Computed values

With PBE0, we obtain for tetragonal SrCa2NBi in P4/mmm (remark: doubtful: it includes the strain energy of another functional's geometry) an energy of mixing from Ca3NBi and Sr3NBi in the Pm-3m structure of 18.14 meV/atom.